Formula; Symmetry; Case; Theory; Remark; Result
Ga₃Fe₂; P-3m1, trigonal; -; hybrid DFT (HSE06); doubtful: it includes the strain energy of another functional's geometry; formation energy -0.07 eV per atom
TaHfSe₂Te₂; P2/m, monoclinic; -; rVV10; -; lowest optical phonon at the zone centre (negative if imaginary) 66.87 cm⁻¹
Ga₂NiPd₃La₂; P3m1, trigonal; neutral Ga_Pd (site 1 of 3), calculated in a cell of 32 atoms; DFT (PBEsol); -; density of states within about 0.4 eV of the Fermi level 0.621 states/eV per atom
ordered Si₀.₅Ge₀.₅; P2₁/m, monoclinic; (0 1 0) surface, 5.9 Å film with H-terminated surfaces; HISS; -; ionization energy 5.31 eV
Sc₂YN₃; P4/nmm, tetragonal; (1 0 0) surface, 9.8 Å slab; DFT (PBEsol); -; ionization energy 3.08 eV
Al₅Co₄Ir; Cmmm, orthorhombic; (1 0 0) surface, 8.1 Å slab; DFT (PBEsol); -; surface energy 2.36 J/m²
Li2MgZnN2; R3m; neutral Li vacancy (site 1 of 2), 24-atom cell, from the pure elements; DFT (LDA); doubtful: it includes the strain energy of another functional's geometry; formation energy 2.13 eV
Sn₂Ca₂AsP; -; (110) thin film, thickness of about 12 Å, with substitution of the outermost Ca by Ba; DFT (LDA); -; work function 3.14 eV
AgNa₂Cl₃; C2/m, monoclinic; -; DFT (PBEsol); -; "shear modulus (Hill average) 12.87 GPa; Young's modulus (Hill average) 34.27 GPa; Poisson's ratio (Hill average) 0.331; longitudinal speed of sound in a polycrystal 3.877 km/s; transverse speed of sound in a polycrystal 1.948 km/s; elastic Debye temperature 234.9 K"
PNF2; Cmc21; -; HSE06+D3; -; bulk modulus 15 GPa
NiAuSn4; P4/mmm; -; hybrid DFT (HSE06); -; volume 22.6 Å³ per atom
Al₇Cu₂Hf₃; C2/m, monoclinic; Pd_Cu, 1 out of 6; r2SCAN+rVV10; -; density of states within about 0.4 eV of the Fermi level 0.303 states/eV per atom
PtLaI; P-3m1, trigonal; freestanding sheet, 1 ML; HSE06+D3; -; electron affinity 3.83 eV
Pd₇V₅; C2/m, monoclinic; -; PET-OMat-S (machine-learned potential); -; volume 14.4 Å³ per atom
ZrTi6N7; R-3m; -; MACE-MPA-0 (machine-learned potential); -; bulk modulus 250 GPa
SnFe₂Sr₂BaO₉; P-3m1, trigonal; -; DFT (r2SCAN); -; "density 6.199 g/cm³; mean distance to the nearest neighbour 2.107 Å; lattice constant a 5.583 Å; lattice constant c 6.816 Å; mean distance from Sr to its 12 nearest neighbours 2.784 Å; mean distance from Ba to its 12 nearest neighbours 2.799 Å"
ordered Cs₀.₂Rb₀.₈Br; I4/mmm, tetragonal; -; mBEEF; doubtful: it includes the strain energy of another functional's geometry; formation energy -2.08 eV per atom
Ag3PO3; R3c; -; WC; -; volume 13.3 Å³ per atom
Rh₃Mn₂Mg; P4/mmm, tetragonal; (1 0 1) surface, 11.4 Å slab; DFT (PBEsol); -; work function 4.10 eV
AgAu₂RhMg₄; R-3m, rhombohedral; Ca_Mg (next to 3 Ag, 4 Au, 6 Mg and 1 Rh), 1 out of 16; DFT (r2SCAN); -; density of states within about 0.4 eV of the Fermi level 0.329 states/eV per atom
CoNi5; P2/m; (001) surface, 6.0 Å film; EAM (force field); -; surface energy 2.22 J/m²
2H-VS₂; P6₃/mmc, hexagonal; freestanding sheet, 3 monolayers; DFT (LDA); doubtful; work function 6.24 eV
Pd₃Ba₄; I-43d, cubic; Li_Pd, 1 out of 12; r2SCAN+rVV10; doubtful; substitution energy 1.62 eV
NiIrO₄; -; (001) thin film, ≈10-Å-thick layer, indices in the ordered crystal's lattice basis; DFT (PBEsol); -; magnetic moment 0.04 μB per atom
AuPO₄; C2/c, monoclinic; -; PBEsol+D3(BJ); -; calculated band gap 1.80 eV
Al₈IrHf₂; P4/mmm, tetragonal; neutral Oᵢ, calculated in a cell of 33 atoms; SCAN; -; density of states within about 0.4 eV of the Fermi level 0.346 states/eV per atom
Li₂HOCl; P4mm, tetragonal; freestanding sheet, 3 monolayers; SevenNet-l3i5+D3(BJ) (machine-learned potential); -; cleavage energy 1.15 J/m²
RuSc₂GeSi; C2/m, monoclinic; (0 1 0) surface, 6.1 Å slab; hybrid DFT (HSE06); -; calculated band gap 0.00 eV
PbZr₂C MAX phase; -; (11-20) surface, 5.1 Å slab; r2SCAN+SOC; -; calculated band gap 0.00 eV
TaZrHfSe₆; P3m1, trigonal; Cl_Se (site 2 of 6), 1 out of 24; rVV10; -; density of states within about 0.4 eV of the Fermi level 0.368 states/eV per atom
CsCl-type AlDy; -; (1 1 0) surface, 10.1 Å slab; DFT (PBEsol); doubtful: the run may have ended in a false, metastable or unconverged electronic or spin state; surface energy 0.99 J/m²
In3Ga5P8; Fmm2; -; DFT (PBEsol); -; formation energy -0.31 eV per atom